DFT results

Within r2SCAN+D3(BJ), Cu1 Rb5 Sb2 (R3̄m) is found to have an energy of formation of -0.5 eV/atom.